Calculated properties

| crystal | space group | functional | remark | heat of formation [eV per atom] | observed |
|---|---|---|---|---|---|
| ScN (scandium nitride) | P-6m2 | PET-OMat-S (machine-learned potential) | - | -1.45 | ScN (Fm-3m): formation enthalpy = -68 kcal/mol (298 K) |
| Cu2In4SbPS4 | C222 | PET-OMat-S (machine-learned potential) | - | -0.33 | - |
| Ga3BNP3 | Cm | HSE06 hybrid DFT | - | -0.23 | - |
| Pb3Cd2S5 | R-3m | rev-vdW-DF2 | doubtful: it includes the strain energy of another functional's geometry | -0.65 | - |
| BiSbNb2O8 | I-4 | MS-B86bl | - | -1.93 | - |
| SrAg2Se2 (strontium silver selenide) | P-3m1 | r2SCAN+D4 | - | -1.02 | - |
| Be4S3O | P-43m | GGA-PBEsol | - | -1.36 | - |
| Bi2O2ClBr | P4mm | SOGGA | - | -1.31 | - |
| MgZn3S2Se2 | R3m | r2SCAN meta-GGA | - | -0.83 | - |
| Ta4SiCN2 | Pmm2 | rMS-RPBEl | - | -0.29 | - |
| CdAg2I4 | I-42m | GGA-PBEsol | - | -0.53 | - |
| MgGeN2 | R3m | GGA-PBEsol | - | -0.48 | - |
| V-Cr-W-Pt compound V2CrW3Pt6 | C2/m | GGA-PBEsol | not the ground state | -0.32 | - |
| Zn-Au-Al compound ZnAu2Al | P4/mmm | GGA-PBEsol | - | -0.28 | - |
| BeCuAgGeTe4 | I-4 | r2SCAN meta-GGA | - | -0.15 | - |
| Nb4AuC2S | P-6m2 | r2SCAN+D3(BJ) | - | -0.78 | - |
| KAgGa2S4 (potassium silver gallium sulfide) | I-42m | r2SCAN+D3(BJ) | doubtful: it includes the strain energy of another functional's geometry | -0.85 | - |
| Mn-In-Al compound Mn4InAl | Cmmm | PET-OMat-S (machine-learned potential) | - | 0.02 | - |
| MgCdSe2 (magnesium cadmium selenide) | I-42d | r2SCAN meta-GGA | - | -1.11 | - |
| Ta2Zr2GeSi | P4mm | HSE06 hybrid DFT | - | -0.34 | - |
| MgZn3Te4 (magnesium zinc telluride) | Amm2 | GGA-PBEsol | - | -0.49 | - |
| MgRh2O6 (magnesium rhodium oxide) | P-31m | GGA-PBEsol | - | -1.09 | - |
| Ti-Pt-Cu compound TiPt2Cu | I4/mmm | RPA@r2SCAN | - | -0.79 | - |
| TiV2C | Cmcm | GGA-PBEsol | - | -0.44 | - |